DFT results

formula & symmetry & system & theory & remark & result \\
\hline
gas-phase dissociation MoMeCl → MoCl + CH3 & - & - & B2GP-PLYP-D3(BJ)//ωB97X-D3(BJ) & not checked against measurements & bond dissociation energy at 0 K 2.32 eV \\
cubic indium(III) phosphide & F$\bar{4}$3m, #216 & (111)[11$\bar{2}$] shear test under a steady hydrostatic tensile preload of 2 GPa, otherwise free to deform, stress and strain zeroed after preloading & r2SCAN & on a k-mesh that may miss the band edges & theoretical band gap (at 17.5% shear strain) 0.44 eV; theoretical band gap (at 21% shear strain) 0.40 eV; theoretical band gap (at 24.5% shear strain) 0.39 eV; theoretical band gap (at 28% shear strain) 0.36 eV; theoretical band gap (at 31.5% shear strain) 0.16 eV; theoretical band gap (at 35% shear strain) 0.00 eV \\
gas-phase DI channel e⁻ + TaI$_3$ → 2e⁻ + TaI$_2$⁺ + I & - & - & ωB97M-V//ωB97X-D3(BJ) & not checked against measurements; includes a large, rough spin-orbit shift; a ground state's spin is unsure & thermochemical threshold energy at 0 K 10.70 eV \\
SiC adsorbed on Al-terminated θ-CuAl2(001) & - & - & r2SCAN+rVV10//rev-vdW-DF2 & the same calculation in rev-vdW-DF2 missed its lab check & formation energy (against CH4(g), SiH4(g) and H2(g)) 2.23 eV \\
reaction Ni(EtCp)* → Ni(cyclo[C(CHCH3)CHCHCHCH])* + H* on Ni-terminated δ-Ni2Si(100) (axes b < a < c) & - & - & r2SCAN+rVV10//rev-vdW-DF2 & the same calculation in rev-vdW-DF2 missed its lab check; the barrier may be too low, as DFT didn't follow the whole path & activation barrier from the adsorbed reactant 0.28 eV \\
beta-trisilicon tetranitride & - & complex formed by an aluminum substitutional on silicon and a carbon substitutional on silicon, charge 0, spin 1/2, about C1 symmetry, nucleus: Si with 4 N at 1.72 to 1.74 Å, 1.72 Å from the atom with the most spin, the higher in isotropic coupling's size of 2 such & r2SCAN on HSE06 geometries & - & net spin on the atom (in its Voronoi cell) 0.004 electrons \\
aluminium nitride & - & nitrogen-site vacancy, μ$_{tot}$(q = +1) = 0 μB, μ$_{tot}$(q = 0) = 1 μB & r2SCAN & such values missed their lab check & emission width at 0 K (hole capture at charge 0) 0.55 eV \\
atomic nitrogen overlayer on the Mo/Si-terminated tetragonal MoSi$_2$(110) surface & - & simulation cell of 1.25 nm² in the surface plane & optB88-vdW//rev-vdW-DF2 & not checked against measurements; the surface itself rearranges & mean formation energy per adsorbate (5.6 per nm², against N2(g)) -0.81 eV; mean formation energy per adsorbate (8.0 per nm², against N2(g)) -0.63 eV \\